Cs2RbIrO6 (space group Fm-3m) by MACE-MPA-0+D3(BJ) (machine-learned potential) (remark: without LO-TO splitting) -> highest zone-center phonon 764 cm-1
PtTaZr (space group #129) by EAM (force field) (remark: doubtful: it relaxed to a cell whose proportions differ from the given one's by over 8%) -> volume 19 Å³/atom